Computed values

We ran phonons alone in r2SCAN, at 300 K on LiMgAg6 (space group Fm-3m) (spin-orbit: if heavy) and found that its r2SCAN electron-phonon resistivity at room temperature, SOC-corrected where applicable is 3.41 uOhm cm and its r2SCAN electron mean free path at room temperature, including any spin-orbit correction is 28.0 nm.
When CaAuAl (space group Pnma) is calculated with r2SCAN, from the optical spectrum, the Drude plasma frequency is 4.04 eV.
When Ni3Be2Zn (space group P4/mmm) is calculated with DFT-r2SCAN, the crystallographic density D_x is 7.46 g/cm^3, the energy relative to competing phases is 2 meV atom⁻¹, the cohesive energy E_c is 4.23 eV atom⁻¹ and the density of states at the Fermi level is 0.29 per eV per atom.
When MgSb2Te2Se2 (space group R-3m) is calculated with vdW-DF-cx, the crystallographic density D_x is 5.84 g/cm^3 and the energy relative to competing phases is 32 meV atom⁻¹.
When the (11-1) Tl2Cd2O3 surface (space group P2_1/c) is calculated with DFT-r2SCAN, the E_vac − E_VBM is 4.40 eV.
As measured, Zn3As2 (phase not stated) has a thermal conductivity of 2.2 W/(m K) (300 K). When Zn3As2 (space group Cmcm) (temperature: 300) is calculated with Boltzmann equation in PET-MAD, on a structure that the potential relaxed and DFT didn't, the coherence (tunnelling) conductivity normalised to total κ_L at room temperature (BTE, MLIP force constants) is 17.06 %, the 4-phonon scattering normalised by total scattering for heat-transporting modes at room temperature (phonon Boltzmann equation, MLFF) is 20.7 %, the Λ_50 at room temperature (phonon BTE, MLIP) is 10.6 nm, the κ_L along a at room temperature (MLIP, BTE) is 1.92 W/m-K, the lattice thermal conductivity κ_b at room temperature from BTE calculations with an ML potential is 1.22 W/m-K and the κ_L,c(300 K) from MLIP + phonon BTE is 0.97 W/m-K.
When the (210) TaNiB2 surface (space group Pnma) (NSP calculation) is calculated with DFT-PBEsol, the electron work function is 4.91 eV.
We ran DFT-r2SCAN on Cs2SnBr2F4 (space group I4/mmm) and found that its formation energy from the elements is -2.45 eV atom⁻¹.
When CoMn2N3 (space group Imm2) is calculated with DFT-r2SCAN, the magnetic moment is 0.67 Bohr magnetons per atom.
When TiReGe (space group P-62m) (spin-orbit: if heavy) is calculated with Eliashberg theory (on r2SCAN's linear response, with PBEsol's spin-orbit correction), the isotropic Eliashberg T_c is 0.0 K, the anisotropic Eliashberg T_c (r2SCAN, with any spin-orbit correction) is 0.0 K, the electron-phonon coupling constant λ is 0.29, the r2SCAN logarithmically averaged phonon energy ħω_log, with the spin-orbit coupling correction if any is 20.7 meV, the r2SCAN electronic specific heat coefficient γ, including any spin-orbit correction is 2.02 mJ/(mol K²) and the λ⟨ω²⟩ (r2SCAN, with any SOC correction) is 160 meV².
When Sr2CaTi3Pd6Sb6 (space group P-3m1) is calculated with DFT-r2SCAN, the mean atomic volume is 21.9 A^3/atom.
We ran Boltzmann equation in PET-MAD, on a structure that the potential relaxed and DFT didn't on MgAs4 (space group P41212) (temperature: 300) and found that its average κ_L at room temperature (MLIP, BTE) is 3.75 W/m-K, its κ_ph at room temperature along the most thermally conductive direction, from the BTE using a machine learning potential (MLP) is 4.02 W/m-K, its smallest eigenvalue of κ_lat (ML potential, phonon BTE, T = 300 K) is 3.22 W/m-K, its anisotropy factor κ_lat(max)/κ_lat(min) at room temperature from the BTE with MLIP force constants is 1.25, its MLIP-BTE average κ_lat at room temperature with no isotope scattering is 3.76 W/m-K and its mode-averaged relative phonon linewidth ⟨Γ/ω⟩ (MLFF + BTE, 300 K) is 1.33 %.